First-principles data

Task: estimate the optB88-vdW//rev-vdW-DF2 result for PF3(ads) on CO-precovered Ru(0001) with a CO areal density of 5.7 × 10^14 cm⁻² (surface cell area 1.59 nm²) (remark: the same calculation in rev-vdW-DF2 missed its lab check on clean surfaces; the clean surface's cell may differ in width).
Answer: E_ads − E_ads(clean surface), positive if weaker 0.14 eV

Q: What does optB88-vdW//rev-vdW-DF2 give for SiH3(ads) on (CH3)3CN-precovered Mo(110) with a (CH3)3CN areal density of 1.7 × 10^14 cm⁻² (surface cell area 1.75 nm²) (remark: the same calculation in rev-vdW-DF2 missed its lab check on clean surfaces; an adsorbed state may be short-lived; the clean surface's cell may differ in width)?
A: The E_ads − E_ads(clean surface), positive if weaker is -0.10 eV.

Q: What does optB88-vdW//rev-vdW-DF2 give for H2(ads) on F-precovered Ir(111) with an F areal density of 7.8 × 10^14 cm⁻² (surface cell area 1.03 nm²) (remark: the same calculation in rev-vdW-DF2 missed its lab check on clean surfaces; an adsorbed state may be short-lived; it binds differently on the clean surface)?
A: The E_ads − E_ads(clean surface), positive if weaker is -0.59 eV.

Q: What does r2SCAN+rVV10//rev-vdW-DF2 give for Al(CH3)3 adsorbed on Al-terminated RuAl(100) precovered with 6.5 CH3 per nm² (1.07 nm² cell) (remark: the same calculation in rev-vdW-DF2 missed its lab check on clean surfaces; it binds differently on the clean surface)?
A: The E_ads − E_ads(clean surface), positive if weaker is 1.10 eV.